zinc(II) oxide | r2SCAN | maximum e33 over all directions: 1.29 C/m² | largest longitudinal piezoelectric charge coefficient: 12.0 pC/N | max. shear d coefficient: 16.7 pC/N | magnitude of the hydrostatic piezoelectric strain constant: 0.1 pC/N | maximum longitudinal piezoelectric voltage coefficient g33*: 110 mV m/N | max. thickness-mode k²: 8.1 %
BaSr2MoN4 (space group Pmn21, no. 31) | r2SCAN | maximum e33 over all directions: 0.89 C/m² | largest longitudinal piezoelectric charge coefficient: 41.3 pC/N | max. shear d coefficient: 57.9 pC/N | magnitude of the hydrostatic piezoelectric strain constant: 8.2 pC/N | maximum longitudinal piezoelectric voltage coefficient g33*: 234 mV m/N | max. thickness-mode k²: 7.7 %
SnS (space group Cmc21) | r²SCAN+rVV10 and r²SCAN | maximum e33 over all directions: 1.94 C/m² | largest longitudinal piezoelectric charge coefficient: 88.2 pC/N | max. shear d coefficient: 92.3 pC/N | magnitude of the hydrostatic piezoelectric strain constant: 39.8 pC/N | maximum longitudinal piezoelectric voltage coefficient g33*: 185 mV m/N | max. thickness-mode k²: 25.7 %
La2Si2O7 (space group P1) | r2SCAN | maximum e33 over all directions: 0.69 C/m² | largest longitudinal piezoelectric charge coefficient: 4.3 pC/N | max. shear d coefficient: 6.4 pC/N | magnitude of the hydrostatic piezoelectric strain constant: 2.6 pC/N | maximum longitudinal piezoelectric voltage coefficient g33*: 37.7 mV m/N | max. thickness-mode k²: 2.1 %
SrZnOSe (space group P63mc, no. 186) | r2SCAN | maximum e33 over all directions: 0.42 C/m² | largest longitudinal piezoelectric charge coefficient: 5.7 pC/N | max. shear d coefficient: 13.0 pC/N | magnitude of the hydrostatic piezoelectric strain constant: 1.6 pC/N | maximum longitudinal piezoelectric voltage coefficient g33*: 65.2 mV m/N | max. thickness-mode k²: 1.8 %
ScAlV2O6 (space group P1) | r²SCAN+U and HSE06 | maximum e33 over all directions: 1.42 C/m² | largest longitudinal piezoelectric charge coefficient: 6.6 pC/N | max. shear d coefficient: 10.8 pC/N | magnitude of the hydrostatic piezoelectric strain constant: 1.4 pC/N | maximum longitudinal piezoelectric voltage coefficient g33*: 47.4 mV m/N | max. thickness-mode k²: 4.3 %
Ca2LaTaN4 (space group Pmn21, no. 31) | r2SCAN | maximum e33 over all directions: 1.89 C/m² | largest longitudinal piezoelectric charge coefficient: 83.5 pC/N | max. shear d coefficient: 90.9 pC/N | magnitude of the hydrostatic piezoelectric strain constant: 23.7 pC/N | maximum longitudinal piezoelectric voltage coefficient g33*: 247 mV m/N | max. thickness-mode k²: 22.7 %
Ba4Mn3O7(BO3) (space group Amm2, no. 38) | r²SCAN+U and HSE06 | maximum e33 over all directions: 0.73 C/m² | magnitude of the hydrostatic piezoelectric strain constant: 0.4 pC/N | maximum longitudinal piezoelectric voltage coefficient g33*: 41.3 mV m/N | largest thin-film piezoelectric coefficient e31,f: 1.04 C/m²
zinc orthotellurate (space group R3, no. 146) | r2SCAN | maximum e33 over all directions: 0.85 C/m² | largest longitudinal piezoelectric charge coefficient: 4.4 pC/N | max. shear d coefficient: 8.9 pC/N | magnitude of the hydrostatic piezoelectric strain constant: 2.9 pC/N | maximum longitudinal piezoelectric voltage coefficient g33*: 37.6 mV m/N | max. thickness-mode k²: 1.5 %
NiGaCr4S8 (space group F-43m, no. 216) | r²SCAN and PBEsol+U | maximum e33 over all directions: 0.04 C/m² | largest longitudinal piezoelectric charge coefficient: 0.4 pC/N | max. shear d coefficient: 0.6 pC/N | magnitude of the hydrostatic piezoelectric strain constant: 0.0 pC/N | maximum longitudinal piezoelectric voltage coefficient g33*: 3.2 mV m/N | max. thickness-mode k²: 0.0 %
ZnIn3AsSe4 (space group P1, no. 1) | r²SCAN+rVV10 and r²SCAN | maximum e33 over all directions: 0.23 C/m² | largest longitudinal piezoelectric charge coefficient: 3.9 pC/N | max. shear d coefficient: 6.3 pC/N | magnitude of the hydrostatic piezoelectric strain constant: 1.4 pC/N | maximum longitudinal piezoelectric voltage coefficient g33*: 40.2 mV m/N | max. thickness-mode k²: 0.7 %
ZnIn2Se2S2 (space group C2, no. 5) | r²SCAN+rVV10 and r²SCAN | maximum e33 over all directions: 0.33 C/m² | largest longitudinal piezoelectric charge coefficient: 5.4 pC/N | max. shear d coefficient: 9.6 pC/N | magnitude of the hydrostatic piezoelectric strain constant: 0.2 pC/N | maximum longitudinal piezoelectric voltage coefficient g33*: 61.9 mV m/N | max. thickness-mode k²: 1.5 %
GaCr3TiSe8 (space group R3m, no. 160) | r²SCAN and PBEsol+U | maximum e33 over all directions: 0.16 C/m² | largest longitudinal piezoelectric charge coefficient: 2.3 pC/N | max. shear d coefficient: 5.5 pC/N | magnitude of the hydrostatic piezoelectric strain constant: 0.3 pC/N | maximum longitudinal piezoelectric voltage coefficient g33*: 16.9 mV m/N | max. thickness-mode k²: 0.2 %
BeGeSb2 (space group I-42d) | r²SCAN+rVV10 and r²SCAN | maximum e33 over all directions: 0.06 C/m² | largest longitudinal piezoelectric charge coefficient: 0.6 pC/N | max. shear d coefficient: 1.2 pC/N | magnitude of the hydrostatic piezoelectric strain constant: 0.0 pC/N | maximum longitudinal piezoelectric voltage coefficient g33*: 4.6 mV m/N | max. thickness-mode k²: 0.0 %
digallium tritelluride (space group Imm2, no. 44) | r²SCAN+rVV10 and r²SCAN | maximum e33 over all directions: 0.23 C/m² | largest longitudinal piezoelectric charge coefficient: 3.9 pC/N | max. shear d coefficient: 7.2 pC/N | magnitude of the hydrostatic piezoelectric strain constant: 4.7 pC/N | maximum longitudinal piezoelectric voltage coefficient g33*: 37.3 mV m/N | max. thickness-mode k²: 0.8 %
MnFe(PO4)2 (space group Pmc21, no. 26) | r²SCAN+U and HSE06 | maximum e33 over all directions: 0.34 C/m² | largest longitudinal piezoelectric charge coefficient: 3.0 pC/N | max. shear d coefficient: 5.7 pC/N | magnitude of the hydrostatic piezoelectric strain constant: 2.4 pC/N | maximum longitudinal piezoelectric voltage coefficient g33*: 39.5 mV m/N | max. thickness-mode k²: 1.2 %
Cu2CdSiSe4 (space group I-42m, no. 121) | r2SCAN | maximum e33 over all directions: 0.17 C/m² | largest longitudinal piezoelectric charge coefficient: 2.4 pC/N | max. shear d coefficient: 5.2 pC/N | magnitude of the hydrostatic piezoelectric strain constant: 0.0 pC/N | maximum longitudinal piezoelectric voltage coefficient g33*: 23.8 mV m/N | max. thickness-mode k²: 0.3 %
4H-aluminum nitride | r2SCAN | maximum e33 over all directions: 0.99 C/m² | largest longitudinal piezoelectric charge coefficient: 2.8 pC/N | max. shear d coefficient: 3.7 pC/N | magnitude of the hydrostatic piezoelectric strain constant: 0.3 pC/N | maximum longitudinal piezoelectric voltage coefficient g33*: 35.3 mV m/N | max. thickness-mode k²: 2.9 %
Hf7ZrO16 (space group P1, no. 1) | r2SCAN | maximum e33 over all directions: 1.38 C/m² | largest longitudinal piezoelectric charge coefficient: 3.0 pC/N | max. shear d coefficient: 6.7 pC/N | magnitude of the hydrostatic piezoelectric strain constant: 7.1 pC/N | maximum longitudinal piezoelectric voltage coefficient g33*: 15.9 mV m/N | max. thickness-mode k²: 2.6 %
Ca2AlVO5 (space group Cm) | r²SCAN+U and HSE06 | maximum e33 over all directions: 0.47 C/m² | largest longitudinal piezoelectric charge coefficient: 2.9 pC/N | max. shear d coefficient: 6.1 pC/N | magnitude of the hydrostatic piezoelectric strain constant: 2.0 pC/N | maximum longitudinal piezoelectric voltage coefficient g33*: 27.7 mV m/N | max. thickness-mode k²: 1.0 %
BaSiP2 (space group I-42d, no. 122) | r²SCAN+rVV10 and r²SCAN | maximum e33 over all directions: 0.38 C/m² | largest longitudinal piezoelectric charge coefficient: 5.3 pC/N | max. shear d coefficient: 17.5 pC/N | magnitude of the hydrostatic piezoelectric strain constant: 0.0 pC/N | maximum longitudinal piezoelectric voltage coefficient g33*: 39.3 mV m/N | max. thickness-mode k²: 1.2 %
BiGaO2S (space group P4mm, no. 99) | r2SCAN | maximum e33 over all directions: 1.72 C/m² | largest longitudinal piezoelectric charge coefficient: 21.6 pC/N | max. shear d coefficient: 51.4 pC/N | magnitude of the hydrostatic piezoelectric strain constant: 8.6 pC/N | maximum longitudinal piezoelectric voltage coefficient g33*: 85.5 mV m/N | max. thickness-mode k²: 9.7 %
Rb2LiVO4 (space group Cmc21) | r2SCAN | maximum e33 over all directions: 0.12 C/m² | magnitude of the hydrostatic piezoelectric strain constant: 0.7 pC/N | max. thickness-mode k²: 0.3 % | largest squared electromechanical coupling factor for thickness-shear vibration: 0.2 % | largest thin-film piezoelectric coefficient e31,f: 0.06 C/m² | highest figure of merit for piezoelectric energy harvesting: 0.05 GPa
CsCa(NO2)3 (space group R3, no. 146) | r2SCAN | maximum e33 over all directions: 0.09 C/m² | largest longitudinal piezoelectric charge coefficient: 2.6 pC/N | max. shear d coefficient: 4.9 pC/N | magnitude of the hydrostatic piezoelectric strain constant: 0.4 pC/N | maximum longitudinal piezoelectric voltage coefficient g33*: 59.0 mV m/N | max. thickness-mode k²: 0.4 %